Simulation summary

| Formula | Case | Functional | Remark | Ground-state QTAIM charge of W [e] | Final-state Bader charge of W, including the core-hole charge [e] | max–min spread in initial-state W 4f7/2 chemical shifts among like atoms [eV] |
|---|---|---|---|---|---|---|
| bare W(110) | surface W atom (bonded to H and 10 W; level with the adsorbate-free surface's top heavy atom; one of 4 alike) beside the adsorbed product of the step SiH3* → SiH2* + H* (earlier: SiH4 dissociates at its bond to H), coverage 0.88 per nm² | r²SCAN on r²SCAN+rVV10 geometries | the product may have lower forms | 0.12 | -0.47 | 0.12 |